DFT results

With harmonic transition-state theory on RPBE//rev-vdW-DF2, we obtain for the cleavage of CH3OH* into CH3O* and H* on the (111) face of iridium predosed with 2.5 Me-amd per square nanometre (1.61 nm² cell, Me-amd: N,N'-dimethylacetamidinate) a log10 kf(200 °C) in s⁻¹ of 1.9, a log10 kf(300 °C) in s⁻¹ of 3.6, a log10 kf(400 °C) in s⁻¹ of 4.7 and a log10 of the reverse rate coefficient in s⁻¹ per surface site at 300 °C, for unit coverages of the reacting species of 10.4.
With harmonic transition-state theory on rev-vdW-DF2, we obtain for the reaction CF3* → CF2* + F* on Pt(111) (remark: this method missed its lab check on barriers) a log10 kf(200 °C) in s⁻¹ of 4.3, a log10 kf(300 °C) in s⁻¹ of 5.8, a log10 kf(400 °C) in s⁻¹ of 6.8 and a log10 of the reverse rate coefficient in s⁻¹ per surface site at 300 °C, for unit coverages of the reacting species of 11.2.
Calculations on Ni(iPr-amd)2* → Ni(CH3CH(CH2)NC(CH3)NCH(CH3)CH3)(iPr-amd)* + H* on Al/Ni-terminated NiAl(110) precovered with 1.8 CH3CH(CH2)CH3 per 100 Å² (1.64 nm² cell, iPr-amd: N,N'-diisopropylacetamidinate) with harmonic transition-state theory on RPBE//rev-vdW-DF2 (remark: may be too fast, as any rise to the separated fragments isn't counted; the reactant is unbound in this method, so this means little) yield a log10 kf(200 °C) in s⁻¹ of 1.7, a log10 kf(300 °C) in s⁻¹ of 3.7 and a log10 kf(400 °C) in s⁻¹ of 5.1.
With harmonic transition-state theory on rev-vdW-DF2, we obtain for HF(ads) → F(ads) + H(ads) on Rh(111) with 11.9 F atoms per nm² preadsorbed (1.01 nm² surface supercell) (remark: this method missed its lab check on clean surfaces' barriers; an adsorbed state may be short-lived; the barrier may be too high, as the path starts above the reactants' lowest state; a lower path, on which other bonds change too, may exist; only an estimate, as no saddle converged) a log10 kf(200 °C) in s⁻¹ of -13.0, a log10 kf(300 °C) in s⁻¹ of -8.4 and a log10 kf(400 °C) in s⁻¹ of -5.1.
Calculations on the decomposition of surface-bound BI3 to surface-bound BI2 and iodine adatom on Mo(110) with harmonic transition-state theory on rev-vdW-DF2 (remark: this method missed its lab check on barriers; no saddle, as the path falls straight to the products; a reactant or product has no intact minimum; further bonds break past the saddle) yield a log10 kf(200 °C) in s⁻¹ of 12.7, a log10 kf(300 °C) in s⁻¹ of 12.8, a log10 kf(400 °C) in s⁻¹ of 12.8 and a log₁₀ of the surface reaction probability per collision from the gas phase at 300 °C of 0.0.
With harmonic transition-state theory on rev-vdW-DF2, we obtain for the reaction Ru(cymene)(tmm)* → Ru(cyclo[C(CH(CH3)2)CHCHC(CH2)CHCH])(tmm)* + H* on Ru(0001) precovered with 7.5 NH per nm² (1.59 nm² cell, cymene: p-cymene, tmm: trimethylenemethane) (remark: this method missed its lab check on clean surfaces' barriers; the layer has a lower arrangement that the search missed; may be too fast, as any rise to the separated fragments isn't counted) a log10 kf(200 °C) in s⁻¹ of 6.1, a log10 kf(300 °C) in s⁻¹ of 7.2 and a log10 kf(400 °C) in s⁻¹ of 7.9.
Calculations on the reaction AlH(CH3)2* + RuF5* → AlH(CH3)2F* + RuF4* on the Al/Ru-terminated RuAl(110) surface with harmonic transition-state theory on optB88-vdW//rev-vdW-DF2 (remark: the same calculation in rev-vdW-DF2 missed its lab check on barriers; close to its periodic image, so may depend on the cell's size; only an estimate, as no saddle converged) yield a log10 of the site-normalized forward rate constant in s⁻¹ at unit coverages, 200 °C of 3.1, a log10 of the site-normalized forward rate constant in s⁻¹ at unit coverages, 300 °C of 4.9, a log10 of the site-normalized forward rate constant in s⁻¹ at unit coverages, 400 °C of 6.1 and a log10 of the reverse rate coefficient in s⁻¹ per surface site at 300 °C, for unit coverages of the reacting species of -4.1.
Calculations on the reaction Mo((CH3)3CN)2(N(CH3)2)2* → Mo((CH3)3CN)2(CH3NCH2)(N(CH3)2)* + H* on Si-terminated tetragonal MoSi2(112) precovered with 4.8 H per nm² (1.65 nm² surface supercell) with harmonic transition-state theory on RPBE//rev-vdW-DF2 (remark: the barrier may be far too high, as the path may not begin at the reactant's lowest pose; the surface itself rearranges; the layer rearranges into a higher form than its reference, and a lower one may exist; may be too fast, as any rise to the separated fragments isn't counted; the reactant is unbound in this method, so this means little) yield a log10 kf(200 °C) in s⁻¹ of -7.7, a log10 kf(300 °C) in s⁻¹ of -4.3 and a log10 kf(400 °C) in s⁻¹ of -2.0.
Calculations on the reaction Ni(iPr-dad)2* → Ni(iPr-dad)* + iPr-dad* on Ni/Si-terminated NiSi(111) precovered with 3.9 Cl per nm² (1.54 nm² cell, iPr-dad: 1,4-diisopropyl-1,4-diazabutadiene) with harmonic transition-state theory on rev-vdW-DF2 (remark: this method missed its lab check on clean surfaces' barriers; includes a transfer of charge that depends on the cell, and is probably overstated; the search may have missed a lower arrangement of the layer; may be too fast, as any rise to the separated fragments isn't counted) yield a log10 kf(200 °C) in s⁻¹ of -5.0, a log10 kf(300 °C) in s⁻¹ of -1.7 and a log10 kf(400 °C) in s⁻¹ of 0.6.